{"formula": "amorphous Al2O3 surface at a coverage of 7.2 OH per nm²", "case": "surface O atom (bonded to H and Al, and to S of the adsorbate; 0.5 Å below the adsorbate-free surface's top heavy atom) beside adsorbed atomic S, coverage 0.90 per nm²", "xc": "PBEsol ΔSCF on r2SCAN+rVV10 geometries", "remark": "its lab check passed, but had no case like this; one small patch, and a learned potential made the glass; the surface is metastable, as it has a lower form; at best metastable, as a reacted form is lower", "BE(O 1s) relative to E_vac of the surface prior to adsorption (single-line experimental calibration) [eV]": 538.76, "O 1s binding energy shift relative to the substrate peak [eV]": 2.72}
{"formula": "amorphous InGaZnO4 surface at a coverage of 6.9 OH per nm²", "case": "surface O atom (bonded to H, Ga and In; 0.3 Å below the surface's top heavy atom; one of 2 alike)", "xc": "r2SCAN ΔSCF on r2SCAN+rVV10 geometries", "remark": "its lab check passed, but had no case like this; one small patch, and a learned potential made the glass; the surface is metastable, as it has a lower form", "O 1s photoelectron peak position on a vacuum-referenced binding-energy scale calibrated with one experimental line [eV]": 537.20, "O 1s binding energy shift relative to the substrate peak [eV]": 2.65, "initial-state contribution to the substrate-referenced oxygen 1s binding-energy shift [eV]": 1.29, "final-state component of the O 1s CLS (referenced to the substrate line) [eV]": 1.36}
{"formula": "RuAl(110) (clean surface)", "case": "O atom (bonded to 2 Al and 2 Ru of the surface) of reacted NO (split into N (on Al and Ru) and O (on Al and Ru)), coverage 1.00 per nm²", "xc": "RPBE ΔSCF on r2SCAN+rVV10 geometries", "remark": "its lab check passed, but had no case like this; other products may be lower", "O 1s core-level binding energy relative to EF (calibrated against one experimental peak) [eV]": 529.61}
{"formula": "Si(111) surface with each topmost Si atom capped by one OH", "case": "surface O atom (bonded to H and Si; level with the surface's top heavy atom; one of 9 alike)", "xc": "PBEsol ΔSCF on r2SCAN+rVV10 geometries", "remark": "an idealized termination", "O 1s photoelectron peak position on a vacuum-referenced binding-energy scale calibrated with one experimental line [eV]": 536.38}